Q: What does RPBE give for Si at the Σ13 (510)[001] symmetric tilt grain boundary in bcc W (one solute atom per 0.77 nm²) (remark: the same calculation in r2SCAN missed its lab check)?
A: The minimum segregation energy over all sites, relative to a substitutional site in bulk W (negative if bound) is -1.89 eV.